compound	space group	system	functional	vacuum work function [eV]
CuTaZr (100)	I4mm	film thickness 5.8 Å	DFT-PBEsol	4.2